Computed values

The recoil ejection of H from the surface of hydroxylated monoclinic ZrO2(001) with 7.5 bridging OH per nm² (6.695 eV primary knock-on atom H in the topmost position, 1 H–O bond to the slab, directed along the normal toward vacuum, 1.07 nm² cell, 0 K, one simulation) was studied in r2SCAN molecular dynamics, where its force pulling the H back (at 1.56 fs) equals 5.02 eV/Å, its force pulling the H back (at 3.48 fs) equals 4.85 eV/Å, its force pulling the H back (at 6.55 fs) equals 1.74 eV/Å, its force pulling the H back (at 11.37 fs) equals 0.13 eV/Å and its force pulling the H back (at 16.3 fs) equals 0.05 eV/Å.

The recoil ejection of H from the surface of (110) face of silicon with every top atom singly terminated by hydrogen and a subsequent HF loading of 4.8 nm⁻² (individual trajectory of hydrogen recoiling perpendicularly outward from 0.05 Å below the slab's highest atom, initial kinetic energy 4.338 eV, 1 H–Si bond to the surface, 0 K, 1.25 nm² cell) was studied in r2SCAN molecular dynamics, where its force pulling the H back (at 1.93 fs) equals 2.58 eV/Å, its force pulling the H back (at 4.21 fs) equals 2.77 eV/Å, its force pulling the H back (at 7.24 fs) equals 1.42 eV/Å, its force pulling the H back (at 11.22 fs) equals 0.70 eV/Å and its force pulling the H back (at 17.9 fs) equals 0.24 eV/Å.

The recoil ejection of H from the surface of AlN(10-10) terminated by one OH per surface Al atom and one H per surface N atom (6.419 eV primary knock-on atom H in the topmost position, 1 H–O bond to the slab, directed along the normal toward vacuum, 0.93 nm² cell, 0 K, one simulation) was studied in r2SCAN molecular dynamics, where its force pulling the H back (at 1.61 fs) equals 5.51 eV/Å, its force pulling the H back (at 3.69 fs) equals 5.07 eV/Å, its force pulling the H back (at 7.36 fs) equals 1.44 eV/Å, its force pulling the H back (at 15.4 fs) equals -0.03 eV/Å, its force pulling the H back (at 23.04 fs) equals 0.03 eV/Å and its force pulling the H back (at 32.24 fs) equals 0.02 eV/Å.